With B2GP-PLYP-D3(BJ)//ωB97X-D3(BJ), we obtain for the gas-phase dissociative ionization e⁻ + PtF(acac) → Pt(acac) + F⁺ + 2 e⁻ (acac: acetylacetonato) (remark: not checked against measurements) a thermochemical threshold at 0 K of 21.77 eV. With HISS, we obtain for a S–Zn defect pair (S_Si–Zn_Si) in diamond cubic silicon [No. 227] (net spin moment: 1 μB for charge +1, 0 μB for charge 0) (remark: this method missed its lab check) an ε(1+/0) − E_v of 0.14 eV and an E_c − ε(1+/0) of 1.27 eV. With binary-encounter-Bethe (BEB) theory on G0W0 levels//ωB97X-D3(BJ), we obtain for gaseous ZnCl(hmds) (name: (bis(trimethylsilyl)amido)chlorozinc) (remark: not checked against measurements) an electron kinetic energy at the ionisation cross-section peak (E_peak) of 72 eV. Calculations on Ar bound to a monovacancy in tungsten [No. 229] (Ar adjacent to 14 W, incl. vacancy formation, μ_Ar from Ar(g)) with RPBE on rescaled r²SCAN geometries (remark: not checked against measurements) yield an energy of solution ΔE_sol (ZPE not included) of 9.79 eV and a heat of solution with the ZPE correction calculated in r2SCAN of 9.82 eV. With PBEsol at r²SCAN's lattice, we obtain for an O–Si defect pair (O_P–Si_In) in zinc-blende indium phosphide (charge 0, Cs symmetry, local vibrational mode: the highest of 8, mainly a stretch of Si-O) a harmonic mode frequency ω (64-site supercell, Brillouin zone sampled at one point) of 832 cm-1. With rev-vdW-DF2, we obtain for an ordered monolayer of the sulfonic acid C10H5F17O3S (R-SO3H → RSO3* + H*, R = 1H,1H,2H,2H-perfluorodecyl, H* on a surface anion) on clean rutile GeO2(110) (remark: this kind of calculation missed its lab check; sensitive to the slab's thickness) a packing density with the lowest energy per molecule among 2.24, 2.8 and 3.74 of 2.24 molecules/nm². With HISS, we obtain for interstitial H near the interface of HfO2 on GaAs(110) (5.4 Å into the amorphous HfO2 from interface 1, the upper (110) face of GaAs against HfO2, bonded to 1 O at charge +1, bonded to 2 Hf at charge -1) (remark: one site in one model; shallow levels aren't counted) an equilibrium trap charge state with the Fermi level at E_v of GaAs of 1 e and a stable charge state at the CBM of GaAs of -1 e. With RPBE//rev-vdW-DF2, we obtain for the dissociation of adsorbed SiH2I2 into adsorbed SiH2I and I on Br-covered, Si-terminated tetragonal WSi2(112) (6.4 Br nm⁻²) (1.24 nm² surface supercell) (remark: the surface itself rearranges; the layer rearranges into a higher form than its reference, and a lower one may exist; the layer has a lower arrangement that the search missed) a reverse barrier height, E_b,rev, from products at infinite separation on the surface of 1.23 eV. With transition-state theory on HSE06//r²SCAN+rVV10 with r²SCAN+rVV10's prefactor, we obtain for a single Zn adatom on the bare wurtzite ZnO(10-10) surface (remark: the same calculation in r2SCAN+rVV10 missed its lab check on barriers) a hopping rate per path in the second easiest direction at 25 °C of 490 s⁻¹, a hopping rate per path in the second easiest direction at 100 °C of 51000 s⁻¹, a hopping rate per path in the second easiest direction at 250 °C of 1e+07 s⁻¹ and a hopping rate per path in the second easiest direction at 400 °C of 2e+08 s⁻¹. With rev-vdW-DF2, we obtain for an ordered monolayer of the carboxylic acid C7H5F9O2 (R-COOH → RCOO* + ½ H2, R = 1H,1H,2H,2H-perfluorohexyl) on bare Ni(111) (2.75 molecules per nm², 1 per cell) (remark: not checked against measurements; uncertain by about 0.2 μB) a spin moment of the ferromagnetic slab after coating minus that before of 0.0 μB per molecule. Calculations on atomic N adsorbed on zinc-blende ZnS(110), with one H2S for each top Zn, a third of them split into SH and H (coverage 0.82 per nm²) with r²SCAN+rVV10 (remark: the surface is metastable, as it has a lower form; at best metastable, as a reacted form is lower in r2SCAN+rVV10) yield a deformation energy of the surface of 1.82 eV, an interaction energy of adsorbate and substrate frozen in their adsorbed geometries of -3.93 eV, a dispersion component of the adsorption energy from the nonlocal correlation functional of -0.10 eV, a ΔZPE of adsorption of 0.09 eV and a largest harmonic wavenumber of the adsorbed species of 884 cm-1. Calculations on an O atom (of a hydroxyl; neighbours In at 2.14 Å (which has 5 O), In at 2.22 Å (6 O), In at 2.33 Å (5 O); H at 1.001 Å; 1.0 Å from the defect) at interstitial H (charge +1; as a hydroxyl; nearest metals In at 2.5 Å, In at 2.6 Å, In at 2.7 Å, In at 2.9 Å and In at 3.0 Å) in amorphous ternary oxide containing indium and zinc in a mole ratio of 5 to 1 (1 eV smearing, energy calibration from the experimental ZnO peak position) with r²SCAN with half a core hole (remark: not checked against measurements; a learned potential made the glass) yield an absolute height of the 1st of 2 peaks in the oxygen K-edge absorption spectrum of 0.83 Mb and an O K-edge XAS peak cross-section (peak 2 of 2) of 1.51 Mb. Calculations on a single Nb adatom on Nb(100) with DFT-PBEsol (remark: the same calculation in r2SCAN+rVV10 missed its lab check on metal adatoms) yield an adsorption energy referenced to the isolated gas-phase atom (negative if bound) of -7.407 eV. Calculations on an O atom (bonded to 3 Al at 1.83 to 1.87 Å; 2.4 Å from the defect's centre; 4.7 Å into the amorphous Al2O3 from the interface) at an O vacancy (charge +2; 3.7 Å into the amorphous Al2O3 from the interface) in a stack of amorphous Al2O3 on amorphous SiO2 with PBEsol ΔSCF on HSE06 geometries (remark: atoms' shifts narrowly missed their lab check; one small model of the interface; includes a wider rearrangement of the stack) yield an O 1s binding energy shift relative to the average inside the defect-free amorphous Al2O3 of 0.58 eV, an O 1s initial-state shift with respect to the average binding energy in the interior of the amorphous Al2O3 without the defect of 0.78 eV and a final-state term in ΔE_B(O 1s), taking the interior mean of the defect-free amorphous Al2O3 as zero of -0.20 eV. With CCSD(T)//ωB97X-D3(BJ), we obtain for the protonolysis reaction SiH(CH3)(OCH3)2(g) + CH3OH(g) → SiH(OCH3)3(g) + CH4(g) a H(products) − H(reactants) at 298 K of -117.1 kJ mol⁻¹. Calculations on a Zn atom (bonded to 4 O at 1.92 to 1.97 Å) in amorphous oxide with a metal composition of In:Ga:Zn = 3:1:1 (defect-free, melt-quenched sample 5) with DFT-r2SCAN (remark: such values missed their lab check; a learned potential made the glass; the sign means little, as η is near 1) yield a ⁶⁷Zn NQCC (C_Q) of 7.8 MHz and an EFG tensor asymmetry of 0.99. With HISS, we obtain for a Mg–H defect pair (Mg_Hf–H_i) in monoclinic hafnium oxide (net spin moment: 1 μB for charge 0, 0 μB for charge -1) (remark: one charge is never the lowest (negative U)) a mass-weighted displacement ΔQ between charge states 0 and -1 of 3.76 amu^½ Å and a peak atomic displacement for the 0/-1 charge-state pair of 0.23 Å. With HSE06-D3(BJ)//r²SCAN+rVV10 with a CCSD(T) cluster correction, we obtain for the reaction N-H* + TiF4 → N-TiF3* + HF (first ligand exchange) on (0001) surface of β-Si3N4 covered with NH2 (6.0 nm⁻²) and NH (6.0 nm⁻²) (1.50 nm² surface cell) (remark: not checked against measurements) a reactant adsorption energy (negative if bound) of -1.33 eV, an overall reaction energy ΔE (isolated reactants → isolated products) of 0.16 eV, a reaction energy ΔE_r before product desorption, referenced to the separated reactants of 0.09 eV and a gaseous product desorption energy of 0.06 eV. Calculations on interstitial H at the coincidence interface of C54 TiSi2(001) with N-terminated wurtzite AlN(000-1) (most stable interstitial site, one solute atom per 0.79 nm², matched at 4:9 surface cells, rotated by 0.1°, AlN strained by 2.5% and 1.9%, with a the shortest axis and c the longest) with DFT-r2SCAN (remark: not checked against measurements; an idealized interface, with no sites tried inside the AlN) yield a solute segregation energy from a bulk interstitial position in TiSi2 (negative for binding) of -0.73 eV. Calculations on an O atom (bonded to 2 In and 2 Ga; 2.88 Å from the defect) at an O vacancy (charge +2; the missing O was bonded to 3 Ga; nearest metals Ga at 2.0 Å, Ga at 2.2 Å, Ga at 2.3 Å, Ga at 3.2 Å and In at 3.5 Å) in amorphous In-Ga oxide (In:Ga = 1:1) with LAK on r²SCAN geometries (remark: such values missed their lab check; a learned potential made the glass) yield a ¹⁷O quadrupolar coupling constant C_Q of 3.19 MHz. Calculations on the reaction cyclo[CCHCHCHCH]* → cyclo[CCCHCHCH]* + H* on Si/Ti-terminated C54-TiSi2(131) (axes a < b < c) with optB88-vdW//rev-vdW-DF2 (remark: the same calculation in rev-vdW-DF2 missed its lab check) yield a reaction barrier measured from the adsorbed reactant of 1.03 eV. With LAK on r²SCAN geometries, we obtain for a Ga atom (bonded to 5 O; 3.85 Å from the defect) at an O vacancy (charge 0; the missing O was bonded to 2 Ga and 1 Zn; nearest metals Ga at 1.4 Å, Ga at 1.5 Å, Zn at 2.1 Å, Zn at 3.1 Å and Ga at 3.1 Å) in amorphous ternary oxide containing gallium and zinc in a mole ratio of 2 to 1 (remark: such values missed their lab check; a learned potential made the glass) a ⁷¹Ga C_Q of 14.5 MHz. With PBEsol on HSE06 geometries, we obtain for a Ga–Y defect pair (Ga_Al–Y_Al) in alpha-alumina (charge +1, spin 1/2, about C1 symmetry, nucleus: Y with 8 O at 2.07 to 3.07 Å, part of the defect, 4.24 Å from the atom with the most spin) (remark: the isotropic part lacks core polarization) a ⁸⁹Y isotropic hyperfine coupling constant of -2.67 MHz and an axial component b of the ⁸⁹Y hyperfine tensor (where A∥ = a + 2b) of -3.38 MHz. With r²SCAN+rVV10 on r²SCAN geometries, we obtain for an additional Ni atom in porous low-k organosilicate (SiCOH) containing two CH3 groups for every three Si (in charge state 0, mean value across supercells) (remark: not checked against measurements; the glass is a bond-switching model; a saddle is unconfirmed) a migration barrier over 10 Å from the lowest-energy site of 1.50 eV. With DFT-HSE06, we obtain for a Si dangling bond (backed by two O and one Si) near the interface of SiO2 on Si(001) (model 2) (0.9 Å into the amorphous SiO2 from interface 1, total charge 0, reaction: Si-F + H2O → Si-OH + HF) (remark: one path at one site in one model; the products have a lower arrangement; not checked against measurements) a relative energy of the final state (zero = neutral passivated site alone + H2O gas) of 0.33 eV. With rev-vdW-DF2, we obtain for the dissociation of adsorbed NO into adsorbed N and O on Al-terminated NiAl(100) (remark: this method missed its lab check) a reaction barrier measured from the adsorbed reactant of 0.03 eV. With r²SCAN+rVV10, we obtain for monoclinic (P21/c) Hf0.5Zr0.5O2 with N on 3.12% of the anion sites and compensating vacancies on 1.56% of the O sites (clamped to the polar phase's (111) plane at 0% biaxial strain, in its own lowest orientation, one quasi-random Hf16Zr16O61N2 cell) (remark: the monoclinic phase is strongly distorted) a density (ρ) of 7.817 g cm⁻³ and an effective polar-mode frequency of 287 cm-1. Calculations on Zr-doped wurtzite Al0.75Sc0.25N with Zr on 6.25% of cation sites and charge-compensating vacancies on 2.08% of cation sites ((0001) film, in-plane biaxial strain -3%, a single quasi-random Al32Sc12Zr3N48 configuration, best (lowest) unconstrained path found for reversing P in 48 f.u.) with DFT-r2SCAN (remark: not checked against measurements) yield a ferroelectric switching barrier of 71.5 meV per formula unit. Calculations on a substitutional vanadium impurity at the Mo site in 3R-molybdenum disulfide [No. 160] (atoms exchanged with reservoirs of the pure elements) with DFT-HSE06 (remark: a hybrid suits this metal reservoir poorly; not checked against measurements) yield a defect formation energy at mid-gap of -0.60 eV, a stable charge state q at midgap E_F of -1 e and a ΔE_f(q = -1) with the Fermi energy at the VBM of 0.05 eV. With G0W0@ωB97X-D3(BJ)//ωB97X-D3(BJ), we obtain for gaseous InH2(NEt2) (name: (diethylamido)dihydridoindium) an ionization energy of occupied level 1, counted from the highest, degenerate levels grouped of 8.0 eV. With optB88-vdW on rev-vdW-DF2 geometries, we obtain for an ordered monolayer of the alcohol C10H5F17O (R-OH → RO* + ½ H2, R = 1H,1H,2H,2H-perfluorodecyl) on pristine (111) facet of Ir (remark: this kind of calculation missed its lab check) a packing density with the lowest energy per molecule among 2.24, 2.62 and 3.14 of 3.14 molecules/nm². With harmonic transition-state theory on r²SCAN+rVV10//rev-vdW-DF2, we obtain for the reaction Al(CH3)3* → Al(CH3)2* + CH3* on Al-terminated RuAl(100) precovered with 11.2 CO per nm² (1.07 nm² cell) (remark: the same calculation in rev-vdW-DF2 missed its lab check on clean surfaces' barriers; it may split as it lands; the surface itself rearranges; the layer rearranges into a higher form than its reference, and a lower one may exist; the path may rise further; only an estimate, as no saddle converged) a log10 k_f(200 °C) in s⁻¹ of -32.5, a log10 k_f(300 °C) in s⁻¹ of -25.4 and a log10 k_f(400 °C) in s⁻¹ of -20.4.